Calculated properties

non-crystalline InGaZnO4, O atom (bonded to 2 In and 1 Ga; 2.54 Å from the defect) at interstitial H (charge +1; as a hydroxyl; nearest metals In at 2.6 Å, In at 2.7 Å, Ga at 3.0 Å, Ga at 3.0 Å and Zn at 3.4 Å) | HSE06 on r²SCAN geometries (remark: such values missed their lab check; a learned potential made the glass) | quadrupole coupling C_Q of ¹⁷O: 4.57 MHz
wurtzite-type GaN with yttrium substituted on 8.33% of the cation sites, (0001) thin film, in-plane biaxial strain -3%, one Ga44Y4N48 quasirandom supercell, homogeneous ferroelectric switching along the path through the planar h-BN-like configuration | r2SCAN meta-GGA (remark: not checked against measurements) | switching barrier: 584.9 meV per formula unit | energy of the reversed state relative to the start, with the dopants left in place: 0.3 meV per formula unit
otherwise H-covered Si(001)-2×1, reaction GeH4(g) → GeH3* + H* (dissociative adsorption; GeH3 goes to the Ge atom and H to the Si atom) at the two atoms of one dimer (bare Si and bare Ge), 2.36 nm² cell | ωB97M-V//r²SCAN+rVV10 (remark: not checked against measurements) | adsorption energy before reaction (negative if bound): -0.44 eV | reaction energy (from the separated reactants to the product): -2.38 eV
Ti at the coincidence interface of Cu(111) with β-Si3N4(0001), substituting on the most compressed Cu site, one solute atom per 0.50 nm², matched at 9:1 surface cells, rotated by 0°, Si3N4 strained by -0.3% and -0.3% | r2SCAN meta-GGA (remark: not checked against measurements; an idealized interface, with no sites tried inside the Si3N4) | segregation energy from a substitutional site in bulk Cu (negative if bound): 0.18 eV
amorphous In-Ga-Zn oxide (In:Ga:Zn = 4:1:1), O atom (neighbours Zn at 2.05 Å (which has 6 O), In at 2.11 Å (5 O), In at 2.15 Å (5 O), In at 2.25 Å (6 O)), defect-free, quenched sample 1, 1 eV broadening, energy scale calibrated to ZnO's measured peak | LAK with a full core hole on r²SCAN geometries (remark: not checked against measurements; a learned potential made the glass) | peak cross-section of the O K-edge absorption (1st of 2 peaks): 1.01 Mb | peak cross-section of the O K-edge absorption (2nd of 2 peaks): 0.75 Mb
an O vacancy near the interface of Al2O3 on GaN(0001), 4.7 Å into the amorphous Al2O3 from interface 2, the N face, (000-1), of GaN against Al2O3, at a site bonded to 3 Al | r2SCAN meta-GGA (remark: one site in one model; includes a wider rearrangement of the stack; a lower structure may be missing; the same calculation in HSE06 missed its lab check) | effective correlation energy U (charge +1): 0.41 eV
wurtzite aluminium nitride (space group P63mc), Li(Al) defect | r²SCAN with HSE06 band edges + a polaron self-interaction correction (remark: the host's gap may be too narrow) | transition level above valence band (-1/-2): 2.14 eV | transition level below conduction band (-1/-2): 3.45 eV
clean a-Al2O3 slab, Cl atom (bonded to Al of the surface) of reacted TiCl4 (split into Cl3Ti (on Al and O) and Cl (on Al)), surface coverage 0.90 nm⁻² | PBEsol ΔSCF on r²SCAN+rVV10 geometries (remark: not checked against measurements; one small patch, and a learned potential made the glass; other products may be lower) | core-level Cl 2p3/2 binding-energy shift (relative to Cl bonded to Ti in gaseous TiCl4): -1.75 eV
gas-phase dissociative electron attachment e⁻ + InMe(hfac) → In(hfac) + CH3⁻, hfac: hexafluoroacetylacetonato | ωB97M-V//ωB97X-D3(BJ) (remark: not checked against measurements) | thermochemical threshold energy at 0 K: 0.63 eV
(In, Ta) co-doped monoclinic Hf0.5Zr0.5O2 (P21/c) with 3.12% In and 3.12% Ta on the cation sites, unstressed, disorder represented by a single Hf15Zr15InTaO64 quasirandom cell | DFT (PBEsol) (remark: not checked against measurements) | shortest edge of the pseudocubic cell: 5.110 Å | middle edge of the pseudocubic cell: 5.192 Å | longest edge of the pseudocubic cell: 5.282 Å
nickel monosilicide (space group Pnma), tin interstitial migration, cell setting with b < a < c | r2SCAN meta-GGA | Bader charge of Sn (at the transition state): 0.62 e | magnetic moment of Sn (at the transition state): 0.0 μB | relaxation volume (at the transition state): 28.7 Å³ | shortest Sn-Ni distance (at the transition state): 2.38 Å | shortest Sn-Si distance (at the transition state): 2.55 Å
Pd-for-Pt substitution in a freestanding 1T-phase PtSe2 monolayer | r²SCAN+rVV10 (remark: not checked against measurements) | formation energy when neutral (from fcc Pd and fcc Pt): 0.47 eV
4H-carborundum, Mg(Si) defect, Si_k site, net magnetic moment 2 μB when the charge is 0 and 1 μB when it is -1 | r2SCAN meta-GGA (remark: such values missed their lab check) | emission width at 0 K (electron capture at charge 0): 0.28 eV
amorphous SiO2 with 4.1 OH per nm², reaction O-H* + SiH3(NiPr2) → O-SiH2(NiPr2)* + H2 (first ligand exchange), 1.45 nm² cell | RPBE//r²SCAN+rVV10 (remark: r2SCAN+rVV10 missed its lab check on barriers; one patch of a glass that a learned potential made) | activation barrier (from the adsorbed state): 1.59 eV | transition-state energy (relative to the separated reactants): 1.71 eV | reverse barrier (from the adsorbed products): 2.03 eV
reaction Si(SiH3)2F-SiH3 + F⁻ (Si-Si cleavage, aqueous, Si cluster model), 3 added explicit waters, c(etchant) = 1 mol/L, along the associative path | ωB97M-V/SMD//B3LYP-D4 (remark: this method missed its lab check; no saddle was found, so a constrained structure stands in for it) | Gibbs energy of the first transition state relative to the separated reactants (Si-F forms, 25 °C): 32.1 kJ/mol | Gibbs energy of the second transition state relative to the separated reactants (Si-Si breaks, 25 °C): 62.6 kJ/mol
zinc blende gallium(III) phosphide, C(Ga) defect, charge state -1, off-center C, free-carrier scattering neglected, defect concentration 1×10²⁰ cm⁻³ | r²SCAN + T-matrix and Boltzmann transport (remark: this method missed its lab check on dopants that give free carriers) | mean phonon-defect scattering rate from the mass change alone (0.5 THz): 0.0061 ns⁻¹ | mean phonon-defect scattering rate from the mass change alone (1 THz): 0.10 ns⁻¹ | mean phonon-defect scattering rate from the mass change alone (1.5 THz): 0.54 ns⁻¹ | mean phonon-defect scattering rate from the mass change alone (2 THz): 1.9 ns⁻¹ | mean phonon-defect scattering rate from the mass change alone (3 THz): 15 ns⁻¹